First-principles data

HBr/Si(100) at a coverage of 0.8 HBr per nm² (starting from the clean p(2×2) buckled-dimer surface), recoil ejection of SiH from the surface, SiH group with 3 Si–Si bonds to the solid and its Si at 2.02 Å below the outermost atom, launched as a whole with 8.174 eV along the outward normal, 1.18 nm² surface cell, T = 0 K, single trajectory | r2SCAN molecular dynamics | kinetic energy of the SiH along the normal (at 7.47 fs) 7.11 eV | kinetic energy of the SiH along the normal (at 15.62 fs) 4.88 eV | kinetic energy of the SiH along the normal (at 26.1 fs) 2.56 eV | kinetic energy of the SiH along the normal (at 39.28 fs) 1.57 eV | kinetic energy of the SiH along the normal (at 56.06 fs) 1.01 eV | kinetic energy of the SiH along the normal (at 76.09 fs) 0.77 eV